Simulation summary

| formula | system | theory | result |
|---|---|---|---|
| Mg-doped layered hexagonal ZnO (50% of cation sites, layers held flat) | Zn₂₄Mg₂₄O₄₈ SQS supercell, one configuration, coherent with wurtzite (0001) at +3% biaxial strain | r²SCAN+rVV10 | effective number of nearest neighbors of Zn 4.1; mean Zn bond length 1.977 Å; effective number of nearest neighbors of Mg 4.4; mean Mg bond length 1.984 Å; effective number of nearest neighbors of O 4.3; mean O bond length 1.981 Å |
| Sr-doped wurtzite ZnO with Sr on 16.7% of cation sites | zero pressure, one Zn₄₀Sr₈O₄₈ SQS | r²SCAN+rVV10 | effective number of nearest neighbors of Zn 4.0; mean Zn bond length 1.979 Å; effective number of nearest neighbors of Sr 4.1; mean Sr bond length 2.363 Å; effective number of nearest neighbors of O 3.6; mean O bond length 1.993 Å |